Calculated properties

SnTl2I6 in Fm-3m by WC (remark: doubtful: it includes the strain energy of another functional's geometry) → ΔE_f -0.6 eV per atom
Hf4AuZnC2 in P-6m2 by r2SCAN meta-GGA → ΔE_f -0.7 eV per atom
A15 PtCr3 in Pm-3n by RPA@r2SCAN → ΔE_f -0.1 eV per atom
RhCu2Br6 in R-3 by rVV10 → ΔE_f -0.6 eV per atom
Mg4Au3 in I4/mmm by HSE06 hybrid DFT → ΔE_f -0.4 eV per atom
InCu2Li6 in Immm by DFT (PBEsol) → ΔE_f -0.1 eV per atom
MoSr2CdO5 in Immm by DFT-LDA → ΔE_f -2.5 eV per atom
Sn3MoS4Se4 in Pm by rev-vdW-DF2 → ΔE_f -0.4 eV per atom
VGe in P213 by r2SCAN meta-GGA → ΔE_f -0.3 eV per atom
CuO in C2/m by RPA@r2SCAN → ΔE_f -0.6 eV per atom [experiment: CuO (monoclinic, C2/c): formation enthalpy = -155.2 kJ/mol (298 K)]
Heusler SnCo2Hf by PET-OMat-S (machine-learned potential) → ΔE_f -0.4 eV per atom
ordered CdS0.25Se0.75 in Pmm2 by DFT-LDA (remark: doubtful: it includes the strain energy of another functional's geometry) → ΔE_f -0.6 eV per atom